Computed values

Cu$_2$ZnSiSe$_2$Te$_2$ (Fmm2), Ge incorporated on the Si sublattice (Ge$_{\mathrm{Si}}$), 1 of 4 replaced | LDA (remark: doubtful: the k-points may have missed a band edge, or a crossing of bands) | calculated ε(lowest unoccupied) − ε(highest occupied): 0.115 eV
(001) NdP$_5$ surface (P2$_1$/m), 10.4 Å thick film | PBEsol+SOC (remark: doubtful: the result may owe much to the strain of another method's geometry) | density of states within about 0.2 eV of the Fermi energy: 0.725 states/eV per atom
ordered Mg$_{0.75}$Cd$_{0.25}$B$_2$ (P6/mmm) | SevenNet-0 (machine-learned potential) | atomic volume: 10 Å^3/atom
LaFI$_2$ (P6$_3$/mmc) | rVV10 (remark: doubtful: it includes the strain energy of another functional's geometry) | ΔE$_f$: -2.8 eV per atom
(101) La$_2$Hf$_2$O$_5$Se$_2$ surface (I4/mmm), 4.0 Å thick film | r2SCAN | CBM depth below vacuum: 2.3 eV
KHClI (Pm), neutral Cl vacancy defect (Vac$_{\mathrm{Cl}}$), 32-atom supercell | r2SCAN+D3(BJ) | total magnetic moment per cell: 1 Bohr magnetons | largest atomic spin magnetic moment: 0.608 Bohr magnetons
CASN (CaAlSiN$_3$) (P2$_1$) | HSE06 | atomic volume: 12 Å^3/atom
Au$_7$Ag$_5$ (C2/m), Pd incorporated on the Ag sublattice (Pd$_{\mathrm{Ag}}$) (next to 5 Ag and 7 Au), 1 of 15 replaced | HSE06 (remark: doubtful) | substitutional energy: -0.3 eV
La$_5$FeAg$_2$ (Pbam) | r2SCAN | density of states within about 0.4 eV of the Fermi energy: 1.087 states/eV per atom
(10$\bar{1}$0) LaCu$_3$Ge$_2$ surface (P6$_3$/mmc), 3.5 Å thick film | HSE12 (remark: doubtful: it includes the strain energy of another functional's geometry) | surface energy σ: 1.1 J m-2
iron monosilicide (FeSi), (110) slab, around 14 Å in thickness | PBEsol | a-axis lattice constant: 2.733 angstrom | cell parameter along the b axis: 3.865 angstrom | average nearest-neighbour interatomic distance: 2.329 angstrom | thickness between the outermost atoms: 11.72 angstrom
(100) BaPt$_2$GeBi surface (P2$_1$/m), 14.3 Å thick film | r2SCAN | surface energy σ: 0.6 J m-2
(110) Mo$_2$AsS$_2$ surface (P2$_1$/m), 11.2 Å thick film | vdW-DF2 (remark: doubtful: it includes the strain energy of another functional's geometry) | surface energy σ: 1.2 J m-2
VMoSi (P$\bar{6}$2m) | r2SCAN | density of states within about 0.4 eV of the Fermi energy: 0.534 states/eV per atom
Zr2Hf2S6TeSe (Cm) | r2SCAN+D3(BJ) | atomic volume: 24 Å^3/atom
(100) PdGa$_3$ surface (Cmcm), 6.8 Å thick film | HSE06 | E$_{vac}$ − E$_F$: 4.1 eV